DFT results

## cobalt palladium phosphide (CoPdP) in P4/nmm, no. 129, Ni_Co, 1-in-8 replacement
AM05 results
remark: doubtful: it includes the strain energy of another functional's geometry
substitution energy: 0.44 eV

## Ge1 La6 S2 Te3 in C2/m, no. 12, P_Te (site 2 of 2), 1-in-9 replacement
r2SCAN+SOC results
remark: doubtful: it includes the strain energy of another functional's geometry
substitution energy: 0.23 eV

## As1 Ca1 Se3 in P1, no. 1, Sb_Se (site 4 of 6), 1-in-18 replacement
PET-MAD-S 1.6 (machine-learned potential) results
substitution energy: 1.20 eV

## yttrium cadmium selenide (Y2CdSe4) in I4_1/amd, no. 141, Cl_Se, 1-in-16 replacement
DFT (LDA) results
remark: doubtful: it includes the strain energy of another functional's geometry
substitution energy: -0.58 eV

## Ir-Sn compound IrSn in P-3m1, no. 164, Ta_Sn, 1-in-18 replacement
MS-B86bl results
remark: doubtful: it includes the strain energy of another functional's geometry
substitution energy: 0.04 eV

## Ca-Ni-Ga compound CaNi2Ga in C2/m, no. 12, Na_Ca (20-fold site), 1-in-9 replacement
DFT-PBEsol results
substitution energy: 1.15 eV

## C1 N3 Nb8 in P-3m1, no. 164, Cl_N (site 2 of 2), 1-in-12 replacement
BEEF-vdW results
remark: doubtful: it includes the strain energy of another functional's geometry
substitution energy: 4.54 eV

## Ag2 Hg1 S2 Sn1 Te2 in Fmm2, no. 42, Pb_Ag, 1-in-8 replacement
DFT-r2SCAN results
substitution energy: 0.30 eV